Formula, Symmetry, System, Method, Energy relative to the unstrained cell [meV/atom], "Mean in-plane stress, positive in tension [GPa]"
InGa6As3Sb4, R3m, "-3% biaxial strain in the (0001) plane, other dimensions held", SevenNet-l3i5+D3(BJ) (machine-learned potential), 20.65, -4.514